Computed values

## Zr2CrB2 (space group P4/mbm, No. 127), in the unit cell of Nb2CrB2
r2SCAN results
density of states within about 0.2 eV of the Fermi level: 0.532 states/eV per atom
spin polarisation near the Fermi level: -43.50 %
largest spin moment on one atom: 1.530 μB